When Be2Sn2P3As [C2] is calculated with r²SCAN, the mean atomic volume is 20.4 Å3/atom. When SrAu₂AgAl₂ [No. 164] is calculated with r²SCAN, the mean atomic volume is 21.2 Å3/atom.